Within r2SCAN+rVV10, the reaction SiMe2(C2H4CF3)(NMe2) → SiMe2(C2H4CF3)* + NMe2* (SiMe2(C2H4CF3)(NMe2) = (dimethylamino)dimethyl(3,3,3-trifluoropropyl)silane) on amorphous HfO₂ surface bearing 6.7 OH groups per nm² (1.19 nm² supercell) (remark: not checked against measurements; one patch of a glass that a learned potential made; other bonds change too) is found to have a reaction energy (from the separated reactants to the adsorbed products) of -0.72 eV.
RuO4 adsorbed on a full inhibitor layer of (dimethylamino)dimethyl(octyl)silane (bound by SiMe2(nOct)(NMe2) → SiC12H28N* + ½ H2; 1.9 per nm²) on bare Ru(0001) surface (1.57 nm² supercell) was studied in transition-state theory on rev-vdW-DF2//r2SCAN+rVV10 (remark: not checked against measurements; the adsorbed precursor is ionized, so this holds only at about one per cell; the inhibitors move aside, over an unknown barrier; with estimated vibrations), where its Arrhenius activation energy of molecular desorption (250 °C) equals 0.80 eV, its log10 of the rate constant of molecular desorption in s⁻¹ (150 °C) equals 5.8, its log10 of the rate constant of molecular desorption in s⁻¹ (250 °C) equals 7.7 and its log10 of the rate constant of molecular desorption in s⁻¹ (350 °C) equals 8.9.
Within transition-state theory on rev-vdW-DF2//r2SCAN+rVV10, the reaction MoO2Cl2 → MoO2Cl* + Cl* at a full inhibitor layer of iodoethane (bound by EtI → C2H5* + I*; 1.7 per nm²), less one molecule per cell, on bare TiN(100) surface (1.78 nm² supercell, gas pressure 10 Pa) (remark: not checked against measurements; an unconfirmed saddle; its electronic state is in doubt; the product can fall back, so it assumes a further step that takes 1 s; with estimated vibrations) is found to have a log10 of the net rate per site in s⁻¹, ignoring competing reactions (250 °C) of -9.0, a log10 of the net rate per site in s⁻¹, ignoring competing reactions (400 °C) of -6.7 and a log10 of the net rate per site in s⁻¹, ignoring competing reactions (550 °C) of -5.3.
Within HSE06-D3(BJ)//r2SCAN+rVV10, the reaction [C9H17N2]* + Ru(tmm)(CO)3 → [C9H17N2]Ru(tmm)(CO)2* + CO (Ru(tmm)(CO)3 = tricarbonyl(trimethylenemethane)ruthenium) at a full inhibitor layer of 1,3-diisopropylimidazol-2-ylidene (bound by IiPr + H* → C9H17N2*; 0.7 per nm²) on methylated a-SiO₂ (SiOCH model) with 2.8 Si-CH₃ and 1.4 OH per nm² (1.45 nm² supercell) (remark: not checked against measurements; a product has no bond to the surface, and might desorb; one patch of a glass that a learned potential made; the slab may have a lower form) is found to have a reaction energy (from the separated reactants to the adsorbed products) of 1.67 eV.
The reaction Ru(EtCp)2 → Ru(EtCp)* + EtCp* (Ru(EtCp)2 = bis(ethylcyclopentadienyl)ruthenium) at a full inhibitor layer of octylphosphonic acid (bound by OctPO3H2 → PC8H18O3* + ½ H2; 5.4 per nm²) on bare Cu(111) (1.48 nm² cell) was studied in optB88-vdW//r2SCAN+rVV10 (remark: not checked against measurements; a surface atom is drawn up, over an unknown barrier; from a constrained structure, not a true saddle; the inhibitors move aside, over an unknown barrier), where its transition-state energy (relative to the separated reactants) equals 8.32 eV and its activation barrier (from the adsorbed state) equals 8.96 eV.
The reaction C5H4N* + H2 → pyridine + H* at a full inhibitor layer of pyridine (bound by pyridine → C5H4N* + H*; 3.8 per nm²) on bare C54-TiSi2(001) (1.57 nm² cell) was studied in RPBE//r2SCAN+rVV10 (remark: r2SCAN+rVV10 missed its lab check on layers' densities and losses; a higher saddle may lie on the way; other bonds change too; the slab has a lower form), where its activation barrier (from the adsorbed state) equals 1.53 eV and its transition-state energy (relative to the separated reactants) equals 1.59 eV.
The reaction HfCl4 → HfCl3* + Cl* at a full inhibitor layer of aniline (bound by aniline → C6H6N* + H*; 3.6 per nm²) on bare CoSi2(111), ending in a Si-Co-Si trilayer (1.10 nm² cell) was studied in optB88-vdW//r2SCAN+rVV10 (remark: not checked against measurements; the top may be a constrained point on the way into the layer), where its transition-state energy (relative to the separated reactants) equals 0.59 eV and its shift of the transition-state energy by the inhibitor (inhibited less uninhibited surface, each at its best site) equals 1.41 eV.
(tert-butylimido)tris(dimethylamido)tantalum adsorbed on a full inhibitor layer of (dimethylamino)trimethylsilane (bound by SiMe3(NMe2) → SiC5H14N* + ½ H2; 2.0 per nm²) on bare Mo(110) surface (1.54 nm² supercell, gas pressure 10 Pa) was studied in transition-state theory on r2SCAN+rVV10 (remark: not checked against measurements; with estimated vibrations), where its log10 of the equilibrium fractional coverage by the intact molecule, ignoring reactions (250 °C) equals -10.4.
The reaction Hf(OtBu)4 → Hf(OtBu)3* + OtBu* (Hf(OtBu)4 = tetrakis(tert-butoxo)hafnium) on bare NiAl(110) surface (0.92 nm² supercell, gas pressure 10 Pa) was studied in transition-state theory on optB88-vdW//r2SCAN+rVV10 (remark: r2SCAN+rVV10 missed its lab check on sticking probabilities; crowded by its periodic images; the saddle may be that of another motion; with estimated vibrations), where its log10 of the rate constant of the reaction from the adsorbed state in s⁻¹ (250 °C) equals 0.6.
H2 adsorbed on a full inhibitor layer of (dimethylamino)dimethyl(octyl)silane (bound by SiMe2(nOct)(NMe2) + H* → SiC10H23* + C2H7N; 2.7 per nm²) on amorphous Al2O3 with 7.2 OH per nm² (1.11 nm² cell, gas at 10 Pa) was studied in transition-state theory on HSE06-D3(BJ)//r2SCAN+rVV10 (remark: r2SCAN+rVV10 missed its lab check on layers' densities and losses; includes a surface proton's move; one patch of a glass that a learned potential made; the slab has a lower form), where its log10 of the equilibrium fractional coverage by the intact molecule, ignoring reactions (250 °C) equals -8.2.
Within optB88-vdW//r2SCAN+rVV10, the reaction WF5* + H2 → WHF4* + HF on N-WF₅* on amorphous Si₃N₄ (4.3 NH₂ nm⁻², 4.3 NH nm⁻²) formed from WF₆ and N-H* by HF elimination (1.16 nm² supercell) (remark: not checked against measurements; its edge-sharing tetrahedra may be unusually reactive; one patch of a glass that a learned potential made; the precursor's own reaction is doubtful; the slab has a lower form) is found to have an activation barrier (from the adsorbed state) of 1.29 eV, a transition-state energy (relative to the separated reactants) of 1.17 eV, a reaction energy (from the separated reactants to the adsorbed products) of 0.89 eV, a reaction energy (from the separated reactants to the separated products, with the surface annealed) of 1.27 eV and a desorption energy of the gaseous product of 0.66 eV.
The reaction Mo(cht)(CO)2* + H2 → Mo(cht)(CO)(H2)* + CO on Cu2O(100) with 5.6 bridging OH per nm² (a model of copper's native oxide), carrying the product of Mo(cht)(CO)3 → Mo(cht)(CO)2* + CO (1.43 nm² supercell) was studied in rev-vdW-DF2//r2SCAN+rVV10 (remark: not checked against measurements; an unconfirmed saddle), where its transition-state energy (relative to the separated reactants) equals 1.13 eV.